Simulation summary

Formula  Case  Method  Remark  log10 of the gas-surface reaction rate per available site (s⁻¹) at a reactant partial pressure of 1 Torr and 100 °C  log10 of the gas-surface reaction rate per available site (s⁻¹) at a reactant partial pressure of 1 Torr and 200 °C  log10 of the gas-surface reaction rate per available site (s⁻¹) at a reactant partial pressure of 1 Torr and 300 °C  log10 of the gas-surface reaction rate per available site (s⁻¹) at a reactant partial pressure of 1 Torr and 400 °C  log10(k/s⁻¹) from the adsorbed state at 100 °C  log10(k/s⁻¹) from the adsorbed state at 200 °C
α-cristobalite SiO2(101) surface with 4.9 single silanol groups/nm²  reaction O-BEt2* + NH3 → O-BEt(NH2)* + C2H6 (co-reactant's ligand exchange; following O-H* + BEt3 → O-BEt2* + C2H6; the grafted B is bonded to one O of the surface), in-plane supercell area of 1.63 nm²  transition-state theory on HSE06-D3(BJ)//r2SCAN+rVV10 with a ωB97M-V cluster correction  r2SCAN+rVV10 missed its lab check on barriers  -9.6  -7.3  -5.9  -4.8  -8.8  -4.4